near-interface C_O plus H in an a-Al2O3/a-InGaZnO4 stack (0.1 Å into the amorphous InGaZnO4 from interface 2) was studied in HSE06 (remark: one site in one model; a metastable level; the glass itself may hold the carrier; the passivant doesn't stay bonded at the defect; an unsure charge correction; its depth differs with its charge; this method missed its lab check), where its thermodynamic transition level ε(+2/+1) relative to the valence band maximum of amorphous InGaZnO4 equals 1.85 eV. Within r²SCAN, tungsten substituting for gallium near the interface of amorphous HfO2 on amorphous InGaZnO4 (2.8 Å into the amorphous InGaZnO4 from interface 1) (remark: one site in one model; one charge is only metastable; the glass itself may hold the carrier; a lower state of another sort isn't counted) is found to have a thermodynamic transition level ε(+3/+2) relative to the valence band maximum of amorphous InGaZnO4 of 1.93 eV and a thermodynamic transition level ε(+3/+1) relative to the valence band maximum of amorphous InGaZnO4 of 1.86 eV. Within HSE06, V_O + 2 N (replacing 2 O beside the vacancy) near the a-InGaZnO4/a-SiO2 interface (model no. 2) (6.6 Å into the amorphous InGaZnO4 from interface 1) (remark: one site in one model; one charge is only metastable; the glass itself may hold the carrier; involves a charge at which two N have bonded as N2 or its anion; includes a wider rearrangement of the stack; an unsure charge correction; this method missed its lab check) is found to have a thermodynamic transition level ε(+6/+5) relative to the valence band maximum of amorphous InGaZnO4 of 3.56 eV.